DFT results

At the HSE06+rVV10 on r2SCAN+rVV10 geometries level, one Re atom on free-standing monolayer 1H-MoS2 with a 21.8° tilt boundary of pentagons and heptagons, with Mo-Mo bonds (remark: the same calculation in r2SCAN+rVV10 missed its lab check; the saddle is unconfirmed) shows a transition-state energy of through-layer migration, adatom on the pristine layer as reference of -4.40 eV.